At the ωB97M-V/SMD//B3LYP-D4 level, the H₃PO₄-induced splitting of the Si–N bond in a water-solvated silicon nitride cluster (SiF₃-NHSiH₃) (extra explicit waters: 3, etchant: 1 M, mechanism: associative) (remark: this method missed its lab check; the change with temperature is unreliable; ωB97M-V's Si-N barriers are far below those from measured etch rates) shows an activation free energy at 80 °C (largest rise from the reactants or any earlier minimum) of 42.1 kJ mol⁻¹, a per-bond log10 TST rate (rate in s⁻¹) for 1 M etchant at T = 80 °C of 6.6, an activation free energy at 160 °C (largest rise from the reactants or any earlier minimum) of 57.3 kJ mol⁻¹ and a per-bond log10 TST rate (rate in s⁻¹) for 1 M etchant at T = 160 °C of 6.1.
At the DFT (PBEsol) level, Hf₀.₅Zr₀.₅O₂ (polar orthorhombic, Pca2_1) co-doped with Y on 12.5% and Ti on 6.25% of cation sites, with charge-compensating vacancies on 3.12% of the O sublattice (no applied stress, one quasirandom Hf₁₃Zr₁₃Y₄Ti₂O₆₂ supercell, single-domain homogeneous reversal, Pbcm-mediated, O crossing from one side of the cation planes to the other) (remark: not checked against measurements) shows a ferroelectric switching barrier of 140.6 meV per formula unit, a relative energy of the reversed state (initial state = 0, dopants not redistributed) of 34.8 meV per formula unit and a c-axis spontaneous polarization, half the polarization change on switching of 70.4 μC/cm².
At the PBEsol on r2SCAN+rVV10 geometries level, Al/F co-substituted rutile TiO₂ (1 Ti-site Al and 1 O-site F per 8 f.u.) ((110) film commensurately strained to a RuO₂ substrate, minimum-energy configuration among those examined, Cm symmetry, ideal rutile axes ordered a ≤ b) (remark: not checked against measurements) shows an average Born effective charge of O along the a axis of -2.92 e, an average Born dynamical charge of O along b of -2.92 e, a mean Z*cc(O) of -3.19 e, an average Born effective charge of F along the a axis of -1.63 e, an average Born dynamical charge of F along b of -1.63 e and a mean Z*cc(F) of -1.61 e.
At the HSE06 on r2SCAN geometries level, an O atom (bonded to 3 In; 2.21 Å from the defect) at an O vacancy (charge 0; the missing O was bonded to 3 In and 1 Zn; nearest metals In at 1.5 Å, In at 2.0 Å, Zn at 2.8 Å, In at 2.8 Å and In at 3.3 Å) in a-InGaZnO₄ (low density, 5.24 g/cc) (remark: such values missed their lab check; a learned potential made the glass) shows a ¹⁷O quadrupole coupling constant (C_Q) of -3.99 MHz.
According to CCSD(T)//PBE0-D3(BJ), the gas-phase reaction SiMe3(NHEt) → SiHMe3 + HN=CHMe (remark: not checked against measurements) has a molar enthalpy of reaction, Δ_rH_m, at 298 K of 142.5 kJ mol⁻¹.
According to r2SCAN-D4//ωB97X-D3(BJ), the formation of the WF₄⁺/S⁻ ion pair in electron collisions with free WSF₄ molecules (remark: not checked against measurements) has a 0 K thermochemical threshold energy of 11.89 eV.
At the r2SCAN+rVV10 level, wz-GaN with a cation-site Sc concentration of 33.3% (biaxially strained (-1%) (0001) film, single Ga₃₂Sc₁₆N₄₈ SQS, coherent polarization reversal through the layered hexagonal phase) shows a c-axis spontaneous polarization, half the polarization change on switching of 121.7 μC/cm², a mean displacement of the anion sublattice relative to the cation sublattice of 1.240 Å and an effective charge of an anion over its travel of -2.97 e.
At the r2SCAN+rVV10 level, MoO2Cl2 adsorbed on a full inhibitor layer of pivalic acid (bound by tBuCOOH + OH* → C5H9O2* + H2O; 2.8 per nm²) on amorphous SiO₂ surface bearing 4.1 OH groups per nm² (1.45 nm² surface unit cell) (remark: not checked against measurements; one patch of a glass that a learned potential made; the slab has a lower form) shows an E_ads of the molecule (negative = bound) of -0.64 eV.
At the DFT (r2SCAN) level, an In atom (bonded to 5 O; to 6 O without the defect; 2.31 Å from the defect) at an O vacancy (charge +2; the missing O was bonded to 2 In and 1 Zn; nearest metals In at 2.3 Å, Zn at 2.3 Å, In at 2.7 Å, Zn at 2.8 Å and Zn at 2.9 Å) in amorphous In-Zn-O with In:Zn = 1:3 (remark: such values missed their lab check, which had only other elements; a learned potential made the glass) shows a nuclear quadrupole interaction constant C_Q(¹¹⁵In) of -267 MHz and a η (EFG) of 0.76.
At the B3LYP-D4/C-PCM level, the aqueous oxidation of the Si-C bond of SiF3-CH3 (a cluster model of a low-k organosilicate) by H2O2 with F⁻ (3 further explicit waters, etchant at 1 mol/L, its parts already together, multistep oxidation) (remark: this method missed its lab check) shows an increase in Gibbs energy at 25 °C across the pair of points setting the barrier in ωB97M-V of 119.1 kJ mol⁻¹.
At the optB88-vdW//rev-vdW-DF2 level, CH2CCCCH2 adsorbed on Sc/Si-terminated ScSi(010) (axes c < a < b) (remark: the same calculation in rev-vdW-DF2 missed its lab check) shows a ΔE_ads (negative for stable adsorption) of -3.44 eV and an energy of formation from CH₄(g) and H₂(g) of 5.58 eV.
According to r2SCAN + Landauer transport, the Σ9 (114)[1-10] symmetric tilt grain boundary in rock-salt TiN (remark: this method missed its lab check on pure metals' clean boundaries; may not be converged) has an AR of 2.10 fΩ m², a 1 − T̄ (T̄ = mean electron transmission probability) of 71.6 % and an area-normalized Landauer conductance of 0.3404 ×10¹⁵ S/m².
At the DFT (r2SCAN) level, O-site N in amorphous Ga-Zn mixed oxide ([Ga]:[Zn] = 5:1) (O site with bonds to Ga (1.80, 1.83 Å) and Zn (2.03 Å) before defect formation, εF at the CBM, μ = ½E(N₂) and ½E(O₂)) (remark: a learned potential made the glass; not checked against measurements, and a related check on crystals missed; one site in one model) shows an E_f (q = +1) of 6.14 eV and an E_f (q = -1) of 3.65 eV.
According to rev-vdW-DF2//r2SCAN+rVV10, the etch step *PtBr + *Br → PtBr2(g) (the Pt is an adatom, and takes Br from the terrace) on Pt(111) with 3.7 Br/nm² on the terrace (surface unit cell of 1.07 nm²) (remark: not checked against measurements; its electronic state is in doubt) has an E_rxn to the adsorbed product (lowest-energy configuration found) of -0.52 eV.
According to hybrid DFT (HSE06), V_Si near SiO₂/4H-SiC on the polar (0001) and (000-1) faces (depth 5.8 Å in 4H-SiC from interface 1, Si-face (0001) 4H-SiC/SiO₂, 4-fold C-coordinated site) (remark: one site in one model; this method missed its lab check) has an effective U for charge state -2 of 0.81 eV.
At the r2SCAN+rVV10 level, the etch reaction LaF3(s) + 3 H2(g) → LaH3(g) + 3 HF(g) of bulk solid phase of LaF₃ (P-3c1) shows an overall reaction energy per removed atom of 12.24 eV.